PBEsol predicts that FeCr2O4 (space group Fd-3m) (+2% biaxial strain in the (001) plane, other dimensions held) (remark: doubtful) has a near-Fermi-level density of states (DOS, window half-width ≈ 0.4 eV) of 0.451 states/eV per atom and a spin polarisation near the Fermi level of 91.75 %.